| crystal | space group | system | functional | result |
|---|---|---|---|---|
| Zr₂Sn₂PtS₁₀ | P3̄m1, #164 | - | vdW-DF-cx | hole effective mass (harmonic mean over directions) 1.295 m_0 |
| ZrTa2Al4 | I4/mmm | - | HSE06 | elastic constant C44 97.51 GPa; ν (Hill average) 0.216; vL (polycrystal) 6.066 km s⁻¹; S-wave velocity of the polycrystalline material 3.652 km s⁻¹; Debye temperature (elastic) 464.1 K |
| Au2In2Sb | P-3m1 | -1.5% uniaxial strain along [11-20] | MS-B86bl | DOS within ~0.2 eV of EF 0.381 states/eV per atom |
| BiSbIn₂O₆ | Pmn2₁, #31 | uniaxial [001] strain of +1% | optB88-vdW | ΔE vs. the undeformed cell 0.557 meV/atom; uniaxial stress σ (positive in tension) 1.261 GPa |